Calculated properties

α-cristobalite SiO2(101) with 4.9 single silanols per nm², etch step (*NH)(*O)2SiF + HF(g) + NH3(g) → (*NH)(*O)SiF2 + *OH + NH3(g) (HF breaking the Si-O back bond, with NH3 as the proton's relay; NH in place of one of the site's O neighbours), 1.63 nm² cell by HSE06-D3(BJ)//r²SCAN+rVV10 with a ωB97M-V cluster correction (remark: not checked against measurements; a better way to the gas may need less) -> desorption energy E_des of the volatile product 0.54 eV
Ru(0001)-(1×1)-H with H in all fcc hollows, C atom (in C9H24NO3Si, which has no bond to the surface; bonded to 2 H, O and C; 4.1 Å above the adsorbate-free surface's top heavy atom; one of 2 alike) of reacted (3-aminopropyl)triethoxysilane (turned into C9H24NO3Si (with H from the slab, with no bond to the surface)), θ = 0.63 nm⁻² by RPBE ΔSCF on r²SCAN+rVV10 geometries (remark: its lab check passed, but had no case like this; other products may be lower; the hole is probably overscreened in this small cell) -> C 1s core-level binding energy (CLBE, Fermi-level reference, aligned to one measured peak) 287.21 eV
isolated system of one neutral argon atom and one neutral zirconium atom, lowest-energy spin-unrestricted solution found by scalar-relativistic r²SCAN -> Nα − Nβ at R = 0.25 Å 2, Nα − Nβ at R = 0.3 Å 2, Nα − Nβ at R = 0.4 Å 0.00, Nα − Nβ at R = 0.45 Å 0.00, Nα − Nβ at R = 0.5 Å 0.00, Nα − Nβ at R = 0.6 Å 2
amorphous Si3N4 with 4.3 NH2 and 4.3 NH per nm², HfI4 adsorbed on a full inhibitor layer of butanal (bound by butanal → C4H8O*; 0.9 per nm²), 1.16 nm² cell by transition-state theory on rev-vdW-DF2//r²SCAN+rVV10 (remark: not checked against measurements; one patch of a glass that a learned potential made; the slab has a lower form; with estimated vibrations) -> activation energy for molecular desorption from the Arrhenius equation at 250 °C 1.50 eV, log10 of the rate coefficient for molecular desorption in s⁻¹ at 150 °C 1.5, log10 of the rate coefficient for molecular desorption in s⁻¹ at 250 °C 4.9, log10 of the rate coefficient for molecular desorption in s⁻¹ at 350 °C 7.2